tetragonal (P42/nmc) HfO2 with Zr on 25% of the cation sites, stress-free, one quasi-random Hf24Zr8O64 cell by DFT (r2SCAN) (remark: the same calculation in r2SCAN+rVV10 missed its lab check; functionals disagree widely) → average clamped static dielectric constant 96.0, lowest principal low-frequency permittivity at constant strain, electronic plus ionic 17.1, second-largest principal static permittivity at constant strain 130.4, highest principal static relative permittivity at constant strain 140.6
gaseous Ga(allyl)3⁻, doublet, anion of: tris(allyl)gallium by ωB97X-D3(BJ) → q_Hirshfeld(Ga) 0.15 e, least positive Hirshfeld charge on one allyl ligand -0.39 e, most positive Hirshfeld charge on one allyl ligand -0.38 e, Hirshfeld spin density on Ga 0.69, lowest Hirshfeld spin population on one allyl ligand 0.10, highest Hirshfeld spin population on one allyl ligand 0.11
Si-Ge bond breaking by NH2O⁻(aq) in SiGe modeled as a Si(GeH3)(OH)2-GeH3 cluster, 3 additional explicit H₂O, etchant at 1 mol L⁻¹, associative reaction path by ωB97M-V/C-PCM//B3LYP-D4 (remark: this method missed its lab check; ωB97M-V's barriers for Ge and SiGe are far above those from measured etch rates) → Gibbs free energy barrier at 25 °C (largest rise from the reactants or any preceding minimum) 45.6 kJ/mol, log10 of the per-bond transition state theory rate in s⁻¹ at 25 °C in 1 M etchant 4.8
interstitial O in amorphous In-Ga-Zn oxide (In:Ga:Zn = 2:1:3), at a site where it rests at charge 0 as a peroxide ion, with O bonded to In at 2.15 Å, In at 2.27 Å, and O bonded to Zn at 1.93 Å, Zn at 2.07 Å by HSE06 (relaxed in HSE06) (remark: a learned potential made the glass; not checked against measurements, and a related check on crystals missed; one site in one model) → effective electron correlation energy (U) -0.76 eV
reaction AlCl3* → AlCl2* + Cl* on Al/Ni-terminated NiAl(110) precovered with 7.5 Cl per nm², slab cell with a surface area of 0.94 nm² by rev-vdW-DF2 (remark: this method missed its lab check on clean surfaces' barriers; the layer rearranges into a higher form than its reference, and a lower one may exist; an adsorbed state may be short-lived; the barrier may be too high, as the path starts above the reactants' lowest state; the saddle has no imaginary mode on a rigid slab) → barrier height from the adsorbed reactant to the transition state 0.80 eV
gas-phase dissociative electron attachment e⁻ + GaMe(iPr) → Ga(iPr) + CH3⁻ by PBE0-D3(BJ)//ωB97X-D3(BJ) (remark: not checked against measurements) → 0 K thermochemical threshold energy 1.57 eV
the reaction Zn(C2H5)F* → Zn(C2H5)* + F* on Rh(111) by harmonic transition-state theory on optB88-vdW//rev-vdW-DF2 (remark: the same calculation in rev-vdW-DF2 missed its lab check on barriers) → decadic logarithm of the forward rate coefficient in s⁻¹ at 200 °C 10.3, decadic logarithm of the forward rate coefficient in s⁻¹ at 300 °C 10.8, decadic logarithm of the forward rate coefficient in s⁻¹ at 400 °C 11.1, log10 of the reverse rate constant in s⁻¹ at 300 °C, per site at unit coverages 12.1, log10 of the fraction of gas-phase collisions with the surface that lead to reaction at 300 °C 0.0
w-AlN:B with B at 4.17% of cation sites, (0001) growth plane, -3% biaxial strain, disorder represented by a single quasi-random Al46B2N48 supercell by r2SCAN+rVV10 → ECN of Al 4.0, mean bond distance of Al to its bonded neighbours 1.857 Å, ECN of B 4.0, mean bond distance of B to its bonded neighbours 1.638 Å, ECN of N 3.9, mean bond distance of N to its bonded neighbours 1.841 Å